- wurtzite ZnO (P6_3mc), vacancy-vacancy pair (V(O)–V(O)), charge +1, spin 1/2, about C1 symmetry, nucleus: Zn with 3 O at 1.93 Å, 3.3 Å from the atom with the most spin: PBEsol on HSE06 geometries (remark: this charge is never the stable one; the isotropic part lacks core polarization) isotropic part of the zinc-67 hyperfine coupling 64.1 MHz, b(⁶⁷Zn) (hyperfine convention A∥ = a + 2b) 4.92 MHz